First-principles data

crystal, space group, method, result
cubic Rb2NaZrCl6, "Fm-3m, No. 225", HSE06, computed min. direct gap 1.65 eV
monoclinic NaCdInBr4, "P21/m, No. 11", r²SCAN+rVV10, minimum Cd–Br interatomic distance 2.58 Å; minimum Na–Br interatomic distance 2.92 Å; minimum In–Br interatomic distance 3.13 Å
triclinic C10H9BrO2, "P-1, No. 2", r²SCAN+rVV10, valence-band hole effective mass at an angle of 19° to the reciprocal axis c* 1.5 m0; hole mass mh at 13 degrees from [1−10] 15 m0; hole mass mh at 31 degrees from [11−1] 31 m0
tetragonal Fe2Rh5ZnB2, "P4/mbm, No. 127", r²SCAN, ħω_p 3.50 eV; Fermi-surface rms average of vF 4.01 ×10⁵ m/s; product of resistivity and mean free path 18.7 ×10⁻¹⁶ Ω m²; lowest plasma frequency ωp 2.53 eV; maximum plasma frequency 4.89 eV; ρλ product along the best axis 9.48 ×10⁻¹⁶ Ω m²
monoclinic Tl2AlCr2Te6, "C2/m, No. 12", r²SCAN+rVV10, volume 29.6 A^3/atom
orthorhombic SrCuZn2F8, "Cmmm, No. 65", r²SCAN+U, minimum Cu–F interatomic distance 1.94 Å; minimum Zn–F interatomic distance 2.02 Å; minimum Sr–F interatomic distance 2.35 Å
monoclinic BaTaH7, "P21, No. 4", r²SCAN, volume 10.7 A^3/atom
rhombohedral Ca3Y3MgS8, "R-3m, No. 166", r²SCAN, electric field gradient Vzz at Ca -0.77 ×10²¹ V/m²; Ca quadrupolar asymmetry parameter ηQ 0.89; magnitude of e²qQ/h at the Ca site 0.757 MHz; position of the highest-frequency peak in the calcium NQR spectrum 0.148 MHz; electric field gradient Vzz at Y 2.65 ×10²¹ V/m²; Y quadrupolar asymmetry parameter ηQ 0.81